First-principles data

compound  method  remark  standard deviation over sites of the Fermi level, counted upwards from the conduction band minimum, at which the ion takes two electrons and parts into a neutral O vacancy and a distant ion (charge +1) [eV]
F_O in amorphous In-Ga oxide (In:Ga = 3:1)  HISS  a learned potential made the glass; not checked against measurements; the sites that gave a value needn't be typical; some of the neutral vacancies are shallow in r2SCAN, and may ionise in a larger cell  0.22